First-principles data

Within MACE-MPA-0 (machine-learned potential), Na substituting for Ba (site 2 of 3) in Ba4Ta2O9 (space group P63/m) (1 in 8) is found to have a substitution energy of 2.1 eV.
A Cu substitutional on Au in B11 TiAu (1 out of 16) was studied in HSE06, where its substitution energy equals 0.6 eV.
A Ga substitutional on Al (site 1 of 2) in Ti3TaAl4 (space group C2/m) (1 out of 16) was studied in HSE06, where its substitution energy equals -0.1 eV.
A Zn substitutional on W (8-fold site) in W2As3 (space group C2/m) (1 out of 12) was studied in r²SCAN+SOC (remark: doubtful: it includes the strain energy of another functional's geometry), where its substitution energy equals 1.4 eV.
Within SevenNet-l3i5+D3(BJ) (machine-learned potential), Li substituting for Sb in rhombohedral Sb2Te3 (space group R-3m) (1 in 14) is found to have a substitution energy of -1.1 eV.
Pb substituting for Ag (site 1 of 2) in Ag3PSe4 (space group I-42m) (1 in 12) was studied in HSE06 (remark: doubtful: it includes the strain energy of another functional's geometry), where its substitution energy equals 0.7 eV.
Within PBEsol, a Zr substitutional on Ti in Ti2In5 (space group P4/mbm) (1 out of 8) is found to have a substitution energy of -0.3 eV.
A Ge substitutional on Nb in tetragonal perovskite potassium niobate (1 out of 8) was studied in PET-OMat-S (machine-learned potential) (remark: doubtful: it relaxed to a cell whose proportions differ from the given one's by over 8%), where its substitution energy equals 5.4 eV.
Within PET-OMat-S (machine-learned potential), a Mo substitutional on Nb (site 1 of 2) in Nb3S4 (space group P-3m1) (1 out of 12) (remark: doubtful: it includes the strain energy of another functional's geometry) is found to have a substitution energy of 1.2 eV.
A Cu substitutional on Co in Fe7Co2PtNi4 (space group P2/m) (1 out of 4) was studied in r²SCAN+rVV10 (remark: doubtful: it includes the strain energy of another functional's geometry), where its substitution energy equals 0.2 eV.
Within PBEsol, a Te substitutional on B in Ga3BAs4 (space group P1) (1 out of 4) is found to have a substitution energy of 0.8 eV.
Within SevenNet-0 (machine-learned potential), a N substitutional on O (site 1 of 3) in ordered Sr0.5Ca0.5Al2O4 (space group Imm2) (1 out of 24) is found to have a substitution energy of 5.3 eV.
Within r²SCAN+D3(BJ)-ATM, a Ba substitutional on La in SrLa2O4 (space group Fd-3m) (1 out of 8) is found to have a substitution energy of 4.6 eV.
Within MACE-MPA-0 (machine-learned potential), a Zr substitutional on Hf in ordered Hf0.5Ti1.5NbN3 (space group P4/mmm) (1 out of 4) is found to have a substitution energy of 0.3 eV.
Within PET-OMAD-S (machine-learned potential), an Ag substitutional on Zn (6-fold site) in Ca3PtZn8 (space group R-3m) (1 out of 32) is found to have a substitution energy of 0.0 eV.
Within r²SCAN, S substituting for P in Pd5ZnP (space group P4/mmm) (1 in 4) is found to have a substitution energy of 0.9 eV.